DFT results

crystal	symmetry	system	theory	remark	result
thermal ALD of CoAl on Al/Co-terminated CoAl(110) from Co(iPr-amd)2, then AlI3, then H2	-	doses: 10 Pa for 2 s then 100 Pa for 10 s then 100 Pa for 10 s, with 5 s purges, iPr-amd: N,N'-diisopropylacetamidinate	a mean-field microkinetic model on optB88-vdW//rev-vdW-DF2 (worse than guessing on published processes)	this model missed its lab check; the precursor already loosens a ligand as it lands; the model has no sink for the precursor's carbon, so any that stays limits growth	lower limit of the ALD temperature window (scanned from 50 to 400 °C) 400 °C
the gas-phase reaction Si(CH3)3(N(C(CH3)(NCH(CH3)2))(CH(CH3)2)) → CH3CH(CH3)NC(CH3)NC(CH3)CH3 + SiH(CH3)3	-	-	optB88-vdW//PBE0-D3(BJ)	the same calculation in ωB97M-V missed its lab check on main-group barriers	ΔH‡_298 (single step) 197.8 kJ mol⁻¹
wurtzite beryllium oxide	P63mc, no. 186	interstitial hydrogen, q = +1	HSE06 (partly with r2SCAN force constants) + T-matrix	not checked against measurements; the defect's scattering is probably a little low; a weak resonance can come from the cell's size; rough, as an atom is too loosely held to be harmonic	resonant frequency of phonon–defect scattering 4.4 THz
the gas-phase dissociation Ir(OAc)⁻ (rearranged) → Ir + OAc⁻	-	-	ωB97M-V//ωB97X-D3(BJ)	not checked against measurements; a ground state's spin is unsure	dissociation energy D_0 1.79 eV
N transport along the (11-21)/[1-100] symmetric tilt grain boundary in hexagonal close-packed Ru	-	-	DFT-PBEsol	the same calculation in r2SCAN missed its lab check	substitutional N energy relative to the most stable N site there 0.98 eV; E(N_i) − E(most stable N state there) 0.00 eV
N on O's site in amorphous In-Ga-Zn oxide (In:Ga:Zn = 3:1:2)	-	at an O site originally bonded to Ga at 1.88 Å, Zn at 2.01 Å, In at 2.10 Å, In at 2.16 Å, Fermi level at the conduction band minimum, against ½N2 and ½O2	hybrid DFT (HSE06)	a learned potential made the glass; not checked against measurements, and a related check on crystals missed; one site in one model; may include the glass's own relaxation	formation energy of the defect in the +1 charge state 4.39 eV; formation energy of the defect in the -1 charge state 3.57 eV
gas-phase dissociation HfCl3(NHMe) → HfCl3 + NHMe	-	-	B2GP-PLYP-D3(BJ)//ωB97X-D3(BJ)	not checked against measurements	BDE at 0 K 4.49 eV
the reaction 6 AlH3(N(CH3)3)(g) + 1/2 [ScCl3]2(g) → Al3Sc(s) + 3 AlCl(g) + 6 N(CH3)3(g) + 9 H2(g)	-	-	ωB97M-V with measured sublimation enthalpies and rev-vdW-DF2's formation energy of the solid	this method missed its lab check	heat of reaction at 298 K (ΔH) 5.17 eV
the transition state of the gas-phase ligand exchange IrCl3 + Zn(C2H5)2 → Ir(C2H5)Cl2 + Zn(C2H5)Cl	-	triplet path	ωB97X-D3(BJ)	-	r_Ir–Cl (breaking bond) 2.29 Å; Ir-Cl Mayer bond order (breaking bond) 0.83; r_Zn–C (breaking bond) 2.14 Å; Zn-C Mayer bond order (breaking bond) 0.47; d(Ir–C) of the forming bond 2.11 Å; Ir–C Mayer bond order (forming bond) 0.68
am-InGaZnO4	-	Ga atom (bonded to 4 O; 3.18 Å from the defect) at an O vacancy holding one H (charge +1; as H on metal; the missing O was bonded to 2 Ga and 1 Zn; nearest metals Zn at 2.2 Å, Ga at 2.2 Å, Ga at 2.4 Å, Zn at 2.8 Å and Ga at 3.2 Å)	HSE06 on r2SCAN geometries	such values missed their lab check; a learned potential made the glass	C_Q (e²qQ/h) of ⁷¹Ga -18.9 MHz
niobium arsenide	I41md, no. 109	freestanding [100]-oriented nanowire, 0.44 nm in diameter,, longitudinal transport at 300 K, one 3-atom NbAs2 unit per period	PBEsol on rescaled r2SCAN geometries	not checked against measurements; very sensitive to the Fermi level	conductance in the ballistic limit 1.24 G₀; ballistic conductance normalised to cross-sectional area 0.639 ×10¹⁵ S/m²; per-area ballistic conductance ratio (G/A)/(G/A)_bulk 11.8; relative conductivity σ/σ_bulk (constant-τ approximation, same τ for both) 9.13; G↑/(G↑ + G↓) in the ballistic limit (↑ = majority spin) 97 %
LaScO3 (perovskite)	-	(110) thin film at a biaxial misfit strain of -2%, Pnma symmetry, a ≤ b in pseudocubic notation	DFT-PBEsol	the same calculation in r2SCAN+rVV10 missed its lab check; r2SCAN+rVV10 missed a lab check of how strain shifts anatase's soft mode	wavenumber of the soft transverse optical phonon polarised along a 169 cm-1; soft-mode wavenumber along b 169 cm-1; soft TO mode frequency for E ∥ c 149 cm-1; soft-mode dielectric strength normalised to the sum over all polar phonons (E ∥ a) 0.28; fraction of the b-axis ionic permittivity due to the soft mode 0.28; Δε_soft/ε_ion along c 0.59